Calculated properties

When Au$_{8}$S in No. 216 (at 6 GPa) is calculated with DFT-PBEsol, the density of states within about 0.2 eV of the Fermi energy is 0.135 states/eV per atom.